Calculated properties

We ran r2SCAN+D3(BJ) on C9H8INO2S (P-1, no. 2) and found that its lowest optical phonon at the zone centre (negative if imaginary) is 36.00 cm⁻¹.
We ran LDA on the Pt-Cu-Al compound Pt2CuAl (Cmmm, no. 65) and found that its formation energy is -0.68 eV per atom.